{"compound": "ordered Hf0.5Zr0.5O2", "space_group": "Pc", "system": "complex formed by lanthanum on the hafnium site and tantalum on the hafnium site, polar orthorhombic phase, Hf and Zr in alternate (001) planes, charge +1, spin 1/2, about C1 symmetry, nucleus: Ta with 7 O at 1.87 to 2.27 Å, part of the defect, 3.75 Å from the atom with the most spin", "method": "DD-PBE0 on HSE06 geometries", "remark": "transition-metal guests' couplings missed their lab check; a lower, rearranged state exists; the PAW potential made test molecules' isotropic parts too large; the isotropic part lacks core polarization", "A_iso(¹⁸¹Ta) [MHz]": -0.16}
{"compound": "monoclinic hafnium oxide", "system": "complex formed by scandium on the hafnium site and tantalum on the hafnium site, charge +1, spin 1/2, about C1 symmetry, nucleus: Ta with 7 O at 1.94 to 2.23 Å, part of the defect, 5.35 Å from the atom with the most spin", "method": "PBEsol on HSE06 geometries", "remark": "transition-metal guests' couplings missed their lab check; the PAW potential made test molecules' isotropic parts too large; the isotropic part lacks core polarization", "A_iso(¹⁸¹Ta) [MHz]": -0.35}